At the r2SCAN+rVV10 level, one Sn atom on free-standing monolayer 1H-WS2 with one W vacancy (at its deepest site) (remark: the spin state depends on the k-mesh) shows an atomic moment of tin by Hirshfeld analysis of 0.08 μ_B and a N↑ − N↓ of 2 μ_B.

At the r2SCAN+rVV10 level, Sn adatom on free-standing graphene with a tetravacancy (one C and its three nearest neighbours removed) (at the highest point of the minimum-energy path through the sheet) (remark: the spin state depends on the k-mesh; a lower path may be missing) shows an atomic moment of tin by Hirshfeld analysis of 0.00 μ_B and a N↑ − N↓ of 0 μ_B.

According to r2SCAN+rVV10, Sn adatom on a free-standing 1T-TiS₂ monolayer containing a single top-layer S vacancy (relaxed adsorption configuration, approached from below) (remark: the spin state depends on the k-mesh) has an atomic moment of tin by Hirshfeld analysis of 0.01 μ_B and a N↑ − N↓ of 3.02 μ_B.